Calculated properties

AuCu3-type USn$_{3}$ by LDA (VWN) (remark: not the ground state) -> electronic density of states near the Fermi level (within about 0.2 eV) 1.853 states/eV per atom, average Fermi velocity 1.934 10⁵ m/s
monoclinic NbTe2 in C2/m, -0.5% biaxial strain in the (100) plane by DFT (PBEsol) -> electronic density of states near the Fermi level (within about 0.2 eV) 0.414 states/eV per atom, strain energy 0.471 meV atom⁻¹, average in-plane stress (tensile positive) -0.415 GPa
tetragonal CrFe$_{2}$Ni$_{5}$ in No. 139 by r2SCAN meta-GGA (remark: doubtful: it relaxed to a cell whose proportions differ from the given one's by over 8%) -> electronic density of states near the Fermi level (within about 0.2 eV) 0.696 states/eV per atom, spin polarisation near the Fermi level -21.88 %, largest on-site spin moment 3.158 μ_B
cubic bismuth monoiodide (BiI) in No. 216 by rev-vdW-DF2 -> electronic density of states near the Fermi level (within about 0.2 eV) 1.211 states/eV per atom, average Fermi velocity 3.505 10⁵ m/s, structural energy difference relative to the C2/m form 889.9 meV atom⁻¹
TiNi4Al3 in I4/mmm by BEEF-vdW -> electronic density of states near the Fermi level (within about 0.2 eV) 0.446 states/eV per atom
orthorhombic TiMo$_{7}$ in No. 65, -2% (100) biaxial strain by DFT-LDA -> electronic density of states near the Fermi level (within about 0.2 eV) 0.705 states/eV per atom
tetragonal Ta$_{5}$Nb$_{3}$ in No. 123, +0.75% (001) biaxial strain by DFT (PBEsol) -> electronic density of states near the Fermi level (within about 0.2 eV) 1.449 states/eV per atom, average in-plane stress (tensile positive) 2.048 GPa
orthorhombic MnFe$_{2}$Ge$_{3}$ in No. 65 by PBEsol+SOC -> electronic density of states near the Fermi level (within about 0.2 eV) 0.664 states/eV per atom, largest on-site spin moment 2.062 μ_B, maximum absolute local orbital moment 0.050 μ_B
monoclinic Cr$_{2}$Hf$_{2}$C$_{3}$ in No. 12 by DFT (PBEsol) -> electronic density of states near the Fermi level (within about 0.2 eV) 0.610 states/eV per atom
orthorhombic FeRhPt$_{4}$ in No. 38 by r2SCAN meta-GGA -> electronic density of states near the Fermi level (within about 0.2 eV) 0.807 states/eV per atom, spin polarisation near the Fermi level -23.40 %, largest on-site spin moment 3.453 μ_B
rutile niobium dioxide by r2SCAN meta-GGA -> electronic density of states near the Fermi level (within about 0.2 eV) 0.455 states/eV per atom
HfSnZnN in Cmcm by MS-B86bl -> electronic density of states near the Fermi level (within about 0.2 eV) 0.274 states/eV per atom
rhombohedral AuAg in No. 166 by r2SCAN meta-GGA -> electronic density of states near the Fermi level (within about 0.2 eV) 0.263 states/eV per atom, average Fermi velocity 14.14 10⁵ m/s, structural energy difference relative to the P21/m form 15.21 meV atom⁻¹
tetragonal Mn$_{3}$FeNi$_{2}$ in No. 123 by OFR2 -> electronic density of states near the Fermi level (within about 0.2 eV) 0.693 states/eV per atom, spin polarisation near the Fermi level 9.57 %, largest on-site spin moment 3.577 μ_B
Zr2C in P-3m1 by HSE06 hybrid DFT -> electronic density of states near the Fermi level (within about 0.2 eV) 0.414 states/eV per atom, average Fermi velocity 4.391 10⁵ m/s
monoclinic Cd$_{3}$Sn$_{2}$Se$_{2}$Te$_{3}$ in No. 12, -0.75% (001) biaxial strain by r2SCAN meta-GGA -> electronic density of states near the Fermi level (within about 0.2 eV) 0.085 states/eV per atom, strain energy 0.791 meV atom⁻¹, average in-plane stress (tensile positive) -0.607 GPa
monoclinic Nb$_{2}$W$_{3}$Ni in No. 5, at a pressure of 8 GPa by HSE12s -> electronic density of states near the Fermi level (within about 0.2 eV) 0.765 states/eV per atom
tetragonal Sr$_{2}$Ti$_{2}$Sb$_{2}$OF$_{2}$ in No. 139 by r²SCAN+rVV10 -> electronic density of states near the Fermi level (within about 0.2 eV) 0.387 states/eV per atom
TiPdTe4 in Cm by r²SCAN+rVV10 -> electronic density of states near the Fermi level (within about 0.2 eV) 0.361 states/eV per atom
tetragonal La$_{2}$RhIn$_{4}$Pb$_{2}$ in No. 139 by HSE06 hybrid DFT -> electronic density of states near the Fermi level (within about 0.2 eV) 0.308 states/eV per atom
monoclinic Ag$_{4}$Au$_{5}$Zn in No. 10, +0.5% strain applied along the [100] axis by HSE06 hybrid DFT -> electronic density of states near the Fermi level (within about 0.2 eV) 0.247 states/eV per atom, strain energy 0.970 meV atom⁻¹, σ (uniaxial, tension positive) 0.288 GPa
cubic Laves phase EuRh$_{2}$, (001) biaxial strain, ε$_{∥}$ = -3.6%, ε$_{⊥}$ = 0 by HSE06 hybrid DFT -> electronic density of states near the Fermi level (within about 0.2 eV) 0.532 states/eV per atom, spin polarisation near the Fermi level 35.30 %, largest on-site spin moment 6.908 μ_B
tetragonal Ta$_{2}$Co$_{2}$Al in No. 127 by WC -> electronic density of states near the Fermi level (within about 0.2 eV) 0.624 states/eV per atom
rhombohedral TaNbCN in No. 166 by DFT-LDA -> electronic density of states near the Fermi level (within about 0.2 eV) 0.279 states/eV per atom